DFT results

| formula | symmetry | system | method | remark | top optical phonon [cm⁻¹] |
|---|---|---|---|---|---|
| orthorhombic Ti-Mo-Rh compound Ti$_4$Mo$_3$Rh | Pmmm | - | MACE-MPA-0 (machine-learned potential) | without LO-TO splitting | 229 |
| rhombohedral Zn$_3$MgS$_2$Se$_2$ | R3m | - | r2SCAN meta-GGA | without LO-TO splitting | 333 |
| MnCo2Pd | P4mm | at 9 GPa | r2SCAN meta-GGA | without LO-TO splitting | 285 |
| tetragonal Pd-Al compound PdAl$_2$ | I4/mmm | - | DFT (PBEsol) | without LO-TO splitting | 403 |
| monoclinic CsHS | P2$_1$/m | - | r2SCAN meta-GGA | without LO-TO splitting | 2662 |
| rhombohedral SrSnS$_2$ (strontium tin sulfide) | R-3m | - | DFT (PBEsol) | without LO-TO splitting | 240 |
| tetragonal Sc-Ni-Pd compound Sc$_2$NiPd | P4/mmm | - | HISS | doubtful: differences from other cells or methods may come from unequal k-meshes, smearings or other settings; without LO-TO splitting | 280 |
| hexagonal GeSiC$_2$ | P-6m2 | P = 4.5 GPa | rev-vdW-DF2 | without LO-TO splitting | 940 |